First-principles data

Zr2NbSnS8 (space group P2/m); rVV10; bulk modulus: 38 GPa
TiNiGe half-Heusler, under uniaxial strain of +0.8% in the [111] direction; DFT (LDA); mean electron mass: 0.88 electron masses